According to r²SCAN+DMFT at 600 K with a fixed double counting, paramagnetic, Al₇Co₈V (space group Pm3̄m, no. 221) (double counting: fixed, bands: r2scan, kelvin: 600) has a DMFT spectral gap in the paramagnetic state of 0.0 eV, a ratio of the DMFT effective mass to the band mass of 1.46, a DMFT electronic specific heat coefficient per formula unit of 46.0 mJ/(mol K²), a maximum single-axis long-lived local moment of the paramagnetic phase from DMFT of 0.21 Bohr magnetons and a maximum root-mean-square z component of the instantaneous local moment in DMFT of 1.75 Bohr magnetons.
According to r²SCAN+DMFT at 600 K with a fixed double counting, paramagnetic, MnTa₂Ti (space group F4̄3m, no. 216) (double counting: fixed, bands: r2scan, kelvin: 600) has a DMFT spectral gap in the paramagnetic state of 0.0 eV, a ratio of the DMFT effective mass to the band mass of 1.23, a DMFT electronic specific heat coefficient per formula unit of 16.4 mJ/(mol K²), a long-time local moment from DMFT of 0.61 Bohr magnetons and an instantaneous local moment (DFT+DMFT) of 2.15 Bohr magnetons.